The etch step *Zr + *OH + HF(g) + HF(g) → *Zr-F + HF(g) + H2O(g) (HF turning OH into H2O, with a second HF as the proton's relay) on hydroxylated monoclinic ZrO2(-111) slab with 2.3 terminal OH, 2.3 bridging OH and 2.3 H2O per nm² of surface (A_cell = 1.33 nm²) was studied in r2SCAN+rVV10, where its length of the new zirconium–fluorine bond in the reaction product equals 2.03 Å.